Calculated properties

| Formula | Space group | Theory | Remark | Total magnetic moment per atom [μB/atom] |
|---|---|---|---|---|
| Ru<sub>2</sub>YB<sub>2</sub> | Fddd, No. 70 | DFT-PBE | - | 0.0 |
| AuErH | R-3m, No. 166 | DFT-r2SCAN | 4f moments left out | 0.0 |